Computed values

* AuSe in C2/c: r2SCAN L* value 74, redness (a*) 1, b* coordinate in CIELAB colour space 6, colour coordinate C* (CIELAB) 6
* Ag1 Sn1 Te2 in R-3m, #166: r2SCAN+rVV10 L* value 70, redness (a*) 7, b* coordinate in CIELAB colour space -20, colour coordinate C* (CIELAB) 22
* Ge2 Pt7 Ti1 in I4/mmm, #139: r2SCAN L* value 82, redness (a*) -4, b* coordinate in CIELAB colour space 4, colour coordinate C* (CIELAB) 5
* Nb5 Ni1 Ru6 in Immm, #71: r2SCAN L* value 82, redness (a*) 0.00, b* coordinate in CIELAB colour space -2, colour coordinate C* (CIELAB) 2
* Hf2 Rh1 Ta1 in P4/mmm, #123: r2SCAN L* value 80, redness (a*) -1, b* coordinate in CIELAB colour space 11, colour coordinate C* (CIELAB) 11
* C1 Pt1 V3 in Pm-3m, #221: r2SCAN L* value 78, redness (a*) 5, b* coordinate in CIELAB colour space -2, colour coordinate C* (CIELAB) 6
* Ca1 Ir3 Zr2 in P4/mmm, #123: r2SCAN L* value 72, redness (a*) 8, b* coordinate in CIELAB colour space 6, colour coordinate C* (CIELAB) 10
* Cu1 Ir1 Pt2 in Cmmm, #65: r2SCAN L* value 88, redness (a*) 1, b* coordinate in CIELAB colour space 5, colour coordinate C* (CIELAB) 5
* Hf4 Mo1 Pd3 in P4/mmm, #123: r2SCAN L* value 78, redness (a*) -1, b* coordinate in CIELAB colour space 17, colour coordinate C* (CIELAB) 17
* La2Pd2Sn in P4/mbm: r2SCAN L* value 71, redness (a*) 5, b* coordinate in CIELAB colour space -1, colour coordinate C* (CIELAB) 5
* Ir6 Nb1 W1 in P4/mmm, #123: r2SCAN L* value 84, redness (a*) -1, b* coordinate in CIELAB colour space -1, colour coordinate C* (CIELAB) 1
* Ni6 Si4 Zr1 in P-6m2, #187: r2SCAN L* value 74, redness (a*) 2, b* coordinate in CIELAB colour space 1, colour coordinate C* (CIELAB) 2